Computed values

Formula; Space group; Functional; Volume [Å^3/atom]
AuCuPtTi; I-4m2, No. 119; r2SCAN; 15